Simulation summary

formula  space group  system  functional  remark  result
orthorhombic PdRb2F3Br(110)  Amm2, #38  7.2 Å film  r²SCAN+rVV10  doubtful: it includes the strain energy of another functional's geometry  specific surface energy 0.33 J m⁻²
Pd14CuBi  Amm2  neutral Bi-on-Pd antisite (site 7 of 7), 32-atom cell, from the pure elements  DFT (r2SCAN)  -  defect formation enthalpy ΔHf -0.53 eV
trigonal Ti2CF2  P-3m1, #164  atomically thin sheet, 3 layers  DFT (LDA)  -  vacuum work function 4.99 eV
orthorhombic Rh5IrMo2  Amm2, #38  neutral molybdenum on the rhodium site (MoRh) (site 2 of 3), 32-atom cell, from the pure elements  DFT (r2SCAN)  -  defect formation enthalpy ΔHf 0.15 eV